First-principles data

Calculations on a pair made of substitutional carbon on the nitrogen site and substitutional beryllium on the boron site in boron nitride (F-43m) (charge -1, spin 1/2, about C3v symmetry, nucleus: N with 3 B at 1.53 Å and 1 Be at 1.63 Å, 2.76 Å from the atom with the most spin, mean of 3 alike) with DD-PBE0 on HSE06 geometries yield a ¹⁴N isotropic hyperfine coupling constant of 3.73 MHz, a ¹⁴N dipolar HFCC A_dip (A∥ = A_iso + 2A_dip) of 1.55 MHz, a C_Q(¹⁴N) of -1.99 MHz and a Voronoi spin population of the atom of 0.022 electrons.
Calculations on vanadium (V, which isn't a vacancy) on Al's site in wurtzite AlN (P63mc) (charge 0, spin 1, about C3v symmetry, nucleus: N with 3 Al at 1.87 to 1.89 Å and 1 V at 1.97 Å, 1.97 Å from the atom with the most spin, mean of 3 alike) with DD-PBE0 on HSE06 geometries yield a ¹⁴N isotropic hyperfine coupling constant of -2.90 MHz, a ¹⁴N dipolar HFCC A_dip (A∥ = A_iso + 2A_dip) of -0.41 MHz, a C_Q(¹⁴N) of -0.21 MHz and a Voronoi spin population of the atom of 0.019 electrons.